With HSE, we obtain for a La vacancy in A-La2O3 (net spin moment: 0 μB for charge -1, 1 μB for charge -2, metastable defect configuration for charge -2) (remark: one charge is never the lowest (negative U)) a mass-weighted displacement ΔQ between the charge states (-1/-2) of 4.84 amu^½ Å and a largest displacement of an atom between the charge states (-1/-2) of 0.78 Å.
With r2SCAN on r2SCAN+rVV10 geometries, we obtain for one H2O molecule in organosilicate glass (SiCOH) with 25% of the bridging O atoms replaced by CH2 (Si32C16O48H32 supercell) (single-cell bottleneck in a ring containing 8 silicon, 2 carbon and 6 oxygen atoms, center-to-nearest-atom distance 1.51 Å in the pristine glass, closest approach 1.78 Å between H and O) (remark: not checked against measurements; the glass is a bond-switching model) a barrier to permeation (highest point of the easiest path through the glass, relative to the free gas) of 0.19 eV and a barrier to diffusion (highest point of the easiest path through the glass, relative to the lowest site) of 0.54 eV.
Calculations on an O atom (bonded to 3 Ti of the surface) of reacted OH (split into O (on Ti) and H2O (with OH from the slab, with no bond to the surface)) on (111) face of TiN with a full O adlayer, one-third H-capped, occupying the positions of the missing next N layer (adsorbed at a surface density of 1.08 × 10¹⁴ per cm²) with RPBE ΔSCF on r2SCAN+rVV10 geometries (remark: not checked against measurements; an idealized termination; other products may be lower) yield a core-level O 1s binding-energy shift (relative to O bonded to 2 H in gaseous H2O, after adding the adsorbate-free surface's work function) of -6.58 eV.
Calculations on the reaction Si-O + H2 → Si-H + H-O of one molecule with one Si-O bond in porous methylated silica glass (SiCOH) containing two CH3 groups per three Si (modeled by Si27C18O45H54) (one site picked for a low-lying TS, d(Si–O) = 1.62 Å, ∠Si–O–Si = 136°, attacked Si bound to 3 O + 1 C, leaving O to 2 Si) with PBE0-D3(BJ) on r2SCAN+rVV10 geometries (remark: the same calculation in r2SCAN+rVV10 missed its lab check on reaction energies; the glass is a bond-switching model) yield a reaction energy (from the free gas and the empty glass, negative if favourable) of 1.16 eV.
Calculations on P on O's site in InGaZnO4 in P2/m (Ga and Zn ordered in rows, charge 0, spin 1/2, on the O site with 2 Ga and 2 Zn at a mean 2.03 Å, about Cs symmetry, nucleus: O with 1 Ga at 1.90 Å and 3 In at 2.18 to 2.24 Å, 3.09 Å from the atom with the most spin, mean of 2 alike) with r2SCAN on HSE06 geometries (remark: this charge is never the stable one; in a test radical the isotropic part was over 25% off the all-electron value) yield an isotropic ¹⁷O hyperfine coupling a of -12.4 MHz and an axial ¹⁷O hyperfine coupling b (A∥ = a + 2b) of -3.77 MHz.
With scalar-relativistic r2SCAN, we obtain for a pair of neutral Fe and Pd atoms in vacuum (lowest electronic state found, interaction energy divided by the bare nuclear Coulomb repulsion) (remark: not checked against measurements) a screening function (1.3 Å apart) of 0.00205, a screening function (1.4 Å apart) of 0.00130, a screening function (1.5 Å apart) of 0.000773, a screening function (1.6 Å apart) of 0.000395, a screening function (1.8 Å apart) of -5.74e-05 and a screening function (2 Å apart) of -0.000260.
With r2SCAN ΔSCF on r2SCAN+rVV10 geometries, we obtain for a Sn atom (bonded to 4 N, and to 2 Ir of the surface) of intact adsorbed Sn(NMe2)4 on clean Ir(111) (adsorbed at a surface density of 0.98 × 10¹⁴ per cm²) (remark: its lab check passed, but had no case like this; partly dissociated, with a bond stretched by over 18%; its calibration, in a metal, may not carry over; at best metastable, as a reacted form is lower) a core-level Sn 3d5/2 binding energy (from the Fermi level, calibrated to one measured line) of 485.06 eV.
With HSE06 on r2SCAN geometries, we obtain for an extra Mg atom in organosilicate low-k glass (SiCOH) with one methyl group bonded to each Si (averaged over the lowest-energy site in each cell) (remark: not checked against measurements; the glass is a bond-switching model) a transition level above valence band (+2/0) of 3.73 eV.